orthorhombic Zn3Si (Cmmm), same cell size and shape as Cu3Si | r2SCAN | calculated band gap 0.00 eV
tetragonal AuLiCuPSe4 (I-4), ε_[001] = +1.5%, uniaxial | HSE06 | calculated band gap 1.43 eV
titanite-type CaGe2O5 (C2/c), -3% uniaxial strain along [010] | LDA | calculated band gap 3.21 eV
ZrTi2N (C2/m) | r2SCAN | calculated band gap 0.00 eV
NaAgAlF6 (C2) | HSE06 | calculated band gap 0.00 eV
tetragonal CaB2C2 (I4/mcm) | WC | calculated band gap 0.40 eV
NbSTe (P3m1) | N12 | calculated band gap 0.00 eV
tetragonal Lu2SiGeS2 (P-4m2) | r2SCAN+SOC | calculated band gap 0.00 eV